Crystal	System	Functional	Remark	out-of-plane IR intensity per cell [km/mol]
amorphous SiO₂ surface model (OH coverage = 4.1 nm⁻²)	band of the wag of CH2 bonded to C and N (mixed with the umbrella of CH3 bonded to C; 2 modes per cell) at the reacting site before the step O-H* + (O)2Hf(NEtMe)2* → (O)3Hf(NEtMe)* + HNEtMe (earlier: Hf(NEtMe)4 binds at O-H and loses NEtMe as HNEtMe, then the grafted group loses NEtMe as HNEtMe to another O-H), 1.5 nm² cell	rev-vdW-DF2	not checked against measurements; one small patch, and a learned potential made the glass	0.9